Computed values

According to DFT (r2SCAN), W occupying one In site near the interface between (001)-oriented bixbyite In2O3 and an amorphous Al2O3 overlayer (located in bixbyite-type In2O3 at a distance of 3.7 Å from interface 1) (remark: one site in one model; shallow levels aren't counted) has a stable charge across the gap of bixbyite In2O3 of 3 e.